{"formula": "F on O's site in amorphous InGaZnO4 of low density (5.24 g/cm³)", "case": "mean over sites", "xc": "HSE06 (relaxed in HSE06)", "remark": "a learned potential made the glass; not checked against measurements", "reaction energy of filling the O vacancy (negative if favourable) (from ½F2, charge 0 when empty and +1 when filled, Fermi level at the conduction band minimum) [eV]": -4.13, "reaction energy of filling the O vacancy (negative if favourable) (from ½F2, charge +2 when empty and +1 when filled, Fermi level at the conduction band minimum) [eV]": -4.65}
{"formula": "alpha-Al2O3", "sg": "R-3c", "case": "Ni on Al's site, charge -1, 2 unpaired electrons, no free-carrier scattering, 1e20 defects/cm³", "xc": "r2SCAN + T-matrix and Boltzmann transport", "remark": "this method missed its lab check on dopants that give free carriers; leaves out scattering by the defect's spin or reorientation", "mean phonon-defect scattering rate from the mass change alone (2 THz) [ns⁻¹]": 0.11, "mean phonon-defect scattering rate from the mass change alone (3 THz) [ns⁻¹]": 0.68, "mean phonon-defect scattering rate from the mass change alone (4 THz) [ns⁻¹]": 3.0, "mean phonon-defect scattering rate from the mass change alone (6 THz) [ns⁻¹]": 52, "mean phonon-defect scattering rate from the mass change alone (8 THz) [ns⁻¹]": 78, "mean phonon-defect scattering rate from the mass change alone (12 THz) [ns⁻¹]": 35}
{"formula": "BH₃* → BH₂* + H* on Ru(0001)", "xc": "harmonic transition-state theory on RPBE//rev-vdW-DF2", "log10 of the forward rate constant in s⁻¹ (200 °C)": 10.7, "log10 of the forward rate constant in s⁻¹ (300 °C)": 11.2, "log10 of the forward rate constant in s⁻¹ (400 °C)": 11.6, "log10 of the backward rate constant in s⁻¹ (300 °C, per site at unit coverages)": 11.6, "log10 of the reaction probability per collision from the gas (300 °C)": 0.0}
{"formula": "copper", "sg": "Fm3̄m", "case": "substitutional vanadium", "xc": "PBEsol + defect scattering theory", "remark": "the functionals differ widely", "residual resistivity in the dilute limit [μΩ cm per at.%]": 12.9}